[Ca(NH3)(OH)(H2O)4]+ in water, octahedral, singlet
functional: ωB97M-V/SMD//B3LYP-D4 with no outer waters
Ca-NH3 bond order (Wiberg): 0.08
calcium–hydroxo Wiberg bond order (WBO): 0.11
Ca–O(water) Wiberg bond order: 0.06